Calculated properties

hexagonal close-packed Al, (10-11) surface plane, 19.6 Å film by HSEsol -> vacuum work function 4.11 eV; vs experiment: Al (α-Al, fcc, Fm-3m): work function = 4.28 eV
HfPd<sub>2</sub>Cu (I4/mmm), (100) surface plane, 9.8 Å film by hybrid DFT (HSE06) -> vacuum work function 4.07 eV
LaIrSn (P-62m), (10-10) surface plane, 12.9 Å film by DFT (PBEsol) -> vacuum work function 2.88 eV
Zr<sub>2</sub>Ta<sub>3</sub>Ge<sub>4</sub> (P2<sub>1</sub>/c), (010) surface plane, 3.5 Å film by hybrid DFT (HSE06) -> vacuum work function 4.11 eV
SrMoNiP2 (I-4m2), (100) surface, 7.8 Å film by BLYP -> vacuum work function 3.61 eV
PtPdTe<sub>3</sub>S, two-dimensional (2D) nanosheet by hybrid DFT (HSE06) (remark: doubtful) -> vacuum work function 4.23 eV
Mg<sub>6</sub>Si<sub>2</sub>N (Fm-3m), (111) surface plane, 14.6 Å film by DFT (r2SCAN) -> vacuum work function 3.94 eV
CaYPd<sub>4</sub>Al<sub>2</sub> (P-6m2), (11-20) surface plane, 6.5 Å film by DFT (r2SCAN) -> vacuum work function 3.73 eV